B3LYP-D4/C-PCM predicts that the sixth transition state in the aqueous oxidation of the In-P bond of In(OH)2(H2O)-PH2 (a cluster model of InP) by H2O2 (2 further explicit waters, etchant at 1 mol/L, multistep oxidation; at this point: In-P breaks and H transfer) has a In-P distance (bond to the leaving group) of 3.452 Å and a magnitude of the imaginary frequency of 46 cm-1.
r2SCAN+rVV10 gives HCOOH/Al(111), clean surface (non-dissociative adsorption, θ = 0.91 nm⁻²) (remark: some Bader basins are ill defined) a net Bader charge on the adsorbate of -1.69 e.
BEEF-vdW on rev-vdW-DF2 geometries predicts that an ordered monolayer of the sulfonic acid C10H5F17O3S (R-SO3H → RSO3* + H*, R = 1H,1H,2H,2H-perfluorodecyl, H* on a surface anion) on bare MgO(100) (remark: not checked against measurements; a small difference, which magnifies errors) has a reaction energy per added molecule (on going from 2.84 to 3.25 per nm², negative if favourable) of -2.5 eV and a reaction energy per added molecule (on going from 3.25 to 3.79 per nm², negative if favourable) of -3.1 eV.
HSE gives Au on Si's site next to Se on Si's site in diamond cubic Si (Fd-3m) (charge +2, spin 1/2, about Cs symmetry, nucleus: Si with 4 Si at 2.35 to 2.37 Å, 7.82 Å from the atom with the most spin, mean of 2 alike) a net spin on the atom (in its Voronoi cell) of 0.019 electrons, a net s spin on the atom (in its PAW sphere) of 0.001 electrons, a net p spin on the atom (in its PAW sphere) of 0.007 electrons and a net d spin on the atom (in its PAW sphere) of 0.001 electrons.
r²SCAN predicts that interstitial Pd in HfZrO4 (P-1) (an ordered alloy) has a distance from the Pd atom to its nearest neighbour, O (charge +3) of 1.99 Å, a distance from the Pd atom to its nearest neighbour, O (charge +2) of 2.00 Å, a distance from the Pd atom to its nearest neighbour, O (charge +1) of 2.13 Å, a distance from the Pd atom to its nearest neighbour, O (charge 0) of 2.06 Å, a distance from the Pd atom to its nearest neighbour, O (charge -2) of 2.14 Å and a distance from the Pd atom to its nearest neighbour, O (charge -3) of 2.16 Å.
HSE predicts that N on O's site next to a vacancy of O in α-Al2O3 (R-3c) (net spin 1 μB at charge +2 and 0 μB at charge +1, in a metastable form at charge +2) (remark: such values missed their lab check) has a relaxation energy (charge +2, from the geometry of charge +1) of 1.46 eV, a Huang Rhys factor (charge +2, from the geometry of charge +1) of 22, an effective phonon energy (charge +2, along the +2/+1 configuration coordinate) of 58 meV, a relaxation energy (charge +1, from the geometry of charge +2) of 1.55 eV, a Huang Rhys factor (charge +1, from the geometry of charge +2) of 22 and an effective phonon energy (charge +1, along the +2/+1 configuration coordinate) of 64 meV.
LAK on r2SCAN geometries gives crystalline InGaZnO4 (R3m) at a substitutional La doping level of 1.4×10²¹/cm³ (Zn-site fraction 11.1%) (Ga/Zn layer-ordered crystal, periodic neutral dopants, pristine r2SCAN cell, no SOC) (remark: the same calculation in HSE06 missed its lab check) a Fermi level above the valence band edge of 3.486 eV, a rise of the absorption edge of 1.519 eV, an optical effective mass of the electrons of 0.473 m_e and a unscreened plasma energy of 1.99 eV.
rev-vdW-DF2 predicts that the reaction SiH3N(CH3)2* → N(CH3)2* + SiH3* on Si-terminated Mo3Si(110) precovered with 3.7 N(CH3)2 per nm² (simulation cell of 1.35 nm² in the surface plane) (remark: this method missed its lab check on clean surfaces' barriers; the layer rearranges into a higher form than its reference, and a lower one may exist; the search may have missed a lower arrangement of the layer) has an activation barrier from the adsorbed reactant of 1.39 eV and an energy of the transition state less that on the clean surface, both relative to the gas of 0.82 eV.
HSE06 on r2SCAN geometries gives a Zn atom (bonded to 5 O; 3.66 Å from the defect) at interstitial H (charge -1; as H on metal; nearest metals In at 1.8 Å, In at 2.1 Å, In at 2.8 Å, In at 3.1 Å and In at 3.2 Å) in amorphous InZnO_x (In/Zn = 5/1) (remark: such values missed their lab check; a learned potential made the glass; usually not the lowest form at this charge; the sign means little, as η is near 1) a quadrupole coupling C_Q of ⁶⁷Zn of 15.8 MHz.
HSE predicts that an O atom (bonded to 2 Si at 1.63 to 1.64 Å with an angle of 166°; 2.8 Å from the defect's centre; 2.8 Å into the amorphous SiO2 from the Si/SiO2 interface at the channel's upper face) at interstitial H (charge 0; spin moment 1 μB; 1.3 Å into the amorphous SiO2 from the Si/SiO2 interface at the channel's upper face) in a stack of ZrO2/SiO2 on Si(001) (remark: one small model of the interface) has an intrinsic-atomic-orbital (IAO) charge of O (ground state) of -0.92 e.
HSE06-D3(BJ) on r2SCAN+rVV10 geometries gives one H2 molecule on free-standing graphene with a 16-atom hole (four rings, fused as in pyrene) whose 10 rim atoms are replaced by O (remark: r2SCAN+rVV10 missed its lab check on the few such cases measured) an adsorption energy (in its physisorption well, negative if bound) of -0.049 eV.
a collision-limit estimate on PBE0-D3(BJ) predicts that the gas-phase reaction Ru(CO)4(py) → Ru(CO)4 + pyridine (py: pyridine) (remark: not checked against measurements) has a log10 of an upper bound on the high-pressure rate constant in s⁻¹ (200 °C) of 6.9.